First-principles data

## tetragonal Rh4IrZn5 (#123), 193Ir Mössbauer spectrum
r2SCAN results
isomer shift against Ir metal (Ir): -1.10 mm/s

## tetragonal Li2Mg2NiIrSn2 (#115), 193Ir Mössbauer spectrum
r2SCAN results
isomer shift against Ir metal (Ir): -0.16 mm/s